Simulation summary

compound; case; theory; remark; result
otherwise H-saturated Si(110); reaction GeCl4(g) → GeCl3* + Cl* (dissociative adsorption) at two bonded surface atoms (bare Si and bare Si), cell cross-section 1.25 nm² parallel to the surface; RPBE//r2SCAN+rVV10; r2SCAN+rVV10 missed its lab check on barriers; "energy barrier measured from the adsorbed state 0.24 eV; apparent activation energy (TS relative to the separated reactants) 0.47 eV; activation energy for the back reaction 2.22 eV; energetic span δE, max(Ej − Ei) with state j after state i 0.47 eV"
α-cristobalite SiO2(101) slab terminated by 4.9 single Si–OH groups per nm² of surface; etch step (*O)3SiCl + HCl(g) → (*O)2SiCl2 + *OH (HCl breaking the Si-O back bond), computational cell spanning 1.63 nm² in the surface plane; rev-vdW-DF2//r2SCAN+rVV10; r2SCAN+rVV10 missed its lab check on barriers; "activation energy Ea with respect to the adsorbed reactant state 1.61 eV; E(TS) − E(separated reactants) 1.29 eV; energy barrier for the reverse reaction 0.37 eV"